Q: What does Stillinger-Weber (force field) give for Zn₄SSe₂Te (No. 156)?
A: The arithmetic mean of the Voigt and Reuss shear moduli is 34.45 GPa, the polycrystalline Young's modulus (Hill) is 91.01 GPa, the single-crystal elastic constant C11 is 151.0 GPa, the single-crystal elastic constant C12 is 72.43 GPa, the single-crystal elastic constant C13 is 52.35 GPa and the single-crystal elastic constant C33 is 117.3 GPa.

Task: estimate the r2SCAN meta-GGA result for InNb₂C (No. 166).
Answer: basal-plane ρλ 13.84 10⁻¹⁶ Ω m² and ρλ product along [001] 13.20 10⁻¹⁶ Ω m²

Task: estimate the PET-OMAD-S (machine-learned potential) result for Ti₃Mg₅ (No. 139).
Answer: bulk modulus K 60 GPa

Q: What does r2SCAN meta-GGA give for ordered CdS₀.₂₅Se₀.₇₅ (No. 47) (using the Sn₄SSe₃ cell parameters) (remark: without LO-TO splitting)?
A: The maximum zone-center phonon frequency (no LO-TO splitting) is 158 1/cm.

Task: estimate the PET-OMAD-S (machine-learned potential) result for rhombohedral GeTe (strained +5.4% in shear between [112̄0] and [11̄00]).
Answer: strain energy 7.914 meV atom⁻¹ and shear stress τ 1.788 GPa

Task: estimate the DFT (PBEsol) result for ScSO (No. 64).
Answer: V/N 14 Å³ per atom

Task: estimate the r2SCAN meta-GGA result for CuNiSr₂ (No. 160).
Answer: density of states within about 0.2 eV of the Fermi energy 0.743 states/eV per atom, arithmetic mean of the Voigt and Reuss shear moduli 11.21 GPa, polycrystalline Young's modulus (Hill) 29.43 GPa, single-crystal elastic constant C11 62.79 GPa, single-crystal elastic constant C12 23.30 GPa and single-crystal elastic constant C13 10.23 GPa

Q: What does r2SCAN meta-GGA give for HfAuIn (F-43m) (+2% biaxial strain in the (001) plane)?
A: The ρ_calc is 12.05 g/cm^3, the mean distance to the closest neighbouring atom is 2.801 Å, the minimum first-shell distance around Au is 2.801 Å, the longest center-to-vertex distance in the Au coordination polyhedron is 2.801 Å and the strain along the (001) plane normal is -1.930 %.

Task: estimate the PBEsol+SOC result for Hg₂Li₂RbCsS₄ (No. 35).
Answer: calculated smallest direct gap 2.559 eV

Q: What does r2SCAN meta-GGA give for K2ScInI4Br2 (P-1)?
A: The E_f is -1.6 eV/atom.

Task: estimate the DFT (PBEsol) result for PdFe₃C (No. 221).
Answer: density of states within about 0.2 eV of the Fermi energy 0.970 states/eV per atom, spin polarisation of the electronic states near the Fermi level -49.57 % and largest local spin magnetic moment μ_spin 1.911 μ_B

Task: estimate the r2SCAN+rVV10 result for LiAuSn (P63/mmc).
Answer: E_f -0.4 eV/atom

Task: estimate the HSE06 hybrid DFT result for ZnHgMg₂S₄ (No. 156).
Answer: V/N 23 Å³ per atom

Task: estimate the WC result for NbZrCSi (No. 164) (using the ZrNbCGe cell parameters).
Answer: calculated band gap 0.0 eV

Q: What does sX-LDA give for ZrSi₂C₃ (No. 44) (uniaxially strained by -3% along [010])?
A: The calculated smallest direct gap is 0.915 eV.

Task: estimate the r2SCAN+D3(BJ) result for CdAt₂ (No. 166) (at p = 0.5 GPa).
Answer: V/N 38 Å³ per atom

Q: What does HSE06 hybrid DFT give for Ir₃Cu (No. 65)?
A: The density of states within about 0.2 eV of the Fermi energy is 0.998 states/eV per atom and the avg. Fermi velocity vF is 4.385 10⁵ m/s.

Q: What does PBEsol+SOC give for Ru₂VTa (No. 123) (using the ZrVRu₂ cell parameters)?
A: The density of states within about 0.2 eV of the Fermi energy is 1.459 states/eV per atom, the largest local spin magnetic moment μ_spin is 1.157 μ_B and the maximum absolute m_orb over all atomic sites is 0.012 μ_B.

Task: estimate the DFT (PBEsol) result for Zn₂Hg₅S₇ (No. 119).
Answer: arithmetic mean of the Voigt and Reuss shear moduli 19.40 GPa, polycrystalline Young's modulus (Hill) 52.93 GPa, single-crystal elastic constant C11 95.45 GPa, single-crystal elastic constant C12 39.45 GPa, single-crystal elastic constant C13 58.17 GPa and single-crystal elastic constant C33 82.35 GPa

Task: estimate the PET-MAD-S 1.6 (machine-learned potential) result for Y₂CN₂O₂ (No. 194).
Answer: isotropic average of the lattice thermal conductivity tensor at room temperature 9.378 W/m-K, lattice thermal conductivity perpendicular to the c axis at room temperature 10.48 W/m-K, c-axis phonon thermal conductivity κph at room temperature 7.165 W/m-K and isotropic average of the lattice thermal conductivity tensor at room temperature in the absence of isotopic disorder 9.381 W/m-K

Task: estimate the r2SCAN meta-GGA result for alpha-Ti (+1% uniaxial deformation along [112̄0], cell otherwise fixed).
Answer: frequency of the lowest Γ-point optical mode (negative values denote imaginary frequencies) 147.1 1/cm

Task: estimate the WC result for Cu₂SmGe₂ (No. 139) (remark: not the ground state).
Answer: net magnetization 1.1 μB/atom

Q: What does HSE06 hybrid DFT give for In₃Au₆Nb₂Ta (No. 65)?
A: The V/N is 18 Å³ per atom.

Q: What does AM05 give for K3YNb2O8 (P-3m1) (remark: doubtful: it includes the strain energy of another functional's geometry)?
A: The E_f is -2.7 eV/atom.

Task: estimate the DFT (PBEsol) result for LaCaNaBr₆ (No. 143).
Answer: bulk modulus K 35 GPa

Q: What does DFT-LDA give for AlPtPd₂ (No. 123)?
A: The single-crystal elastic constant C13 is 206.6 GPa, the single-crystal elastic constant C33 is 270.4 GPa, the single-crystal elastic constant C44 is 108.0 GPa, the Voigt-Reuss-Hill Poisson ratio ν_VRH is 0.359, the longitudinal wave velocity of the polycrystalline aggregate is 4.982 km s⁻¹ and the transverse acoustic velocity vT in polycrystalline form is 2.339 km s⁻¹.

Q: What does optB88-vdW give for W₆Nb₄MoTa (No. 139)?
A: The density of states within about 0.4 eV of the Fermi energy is 0.595 states/eV per atom and the enthalpy of mixing ΔH_mix from the P4/mmm end members TaNb₂W₃ and MoNb₂W₃ is -0.758 meV atom⁻¹.

Task: estimate the DFT-LDA result for Li₂CsSeCl (No. 107).
Answer: E_f -1.6 eV/atom

Q: What does SCAN give for MnAuCuGeSe₄ (No. 82)?
A: The density of states within about 0.4 eV of the Fermi energy is 0.114 states/eV per atom, the spin polarisation of the electronic states near the Fermi level is 31.09 % and the largest local spin magnetic moment μ_spin is 4.370 μ_B.

Q: What does HSE06 hybrid DFT give for Ni₂TaAs₂ (No. 164)?
A: The calculated band gap is 0.0 eV.

Q: What does HSE06 hybrid DFT give for SnCuPtMg (No. 216)?
A: The E_f is -0.5 eV/atom.

Q: What does DFT (PBEsol) give for CoRhSrP₂ (No. 119) (remark: without LO-TO splitting)?
A: The maximum zone-center phonon frequency (no LO-TO splitting) is 381 1/cm.